First-principles data

* monoclinic C<sub>11</sub>H<sub>11</sub>N<sub>3</sub>O<sub>3</sub> [P2<sub>1</sub>, #4]: r²SCAN+rVV10 2p orbital population per C atom (occupied states) 2.7, C 2p-band center vs. VBM (occupied states) -5.47 eV, 1s orbital population per H atom (occupied states) 0.6, H 1s-band center vs. VBM (occupied states) -6.81 eV, 2p orbital population per O atom (occupied states) 4.5, O 2p-band center vs. VBM (occupied states) -4.31 eV
* orthorhombic BaAg<sub>6</sub>O<sub>4</sub> (barium silver oxide) [Pnna, #52]: r2SCAN meta-GGA d<sub>NN</sub>(Ag–O) 2.06 angstrom, d<sub>NN</sub>(Ba–O) 2.59 angstrom
* AuPaI6 [P-1]: r²SCAN+rVV10 d<sub>NN</sub>(Au–I) 2.59 angstrom, d<sub>NN</sub>(Pa–I) 2.91 angstrom
* RbCaBr2F [P4/mmm]: r²SCAN+rVV10 average volume per atom 29 Å^3/atom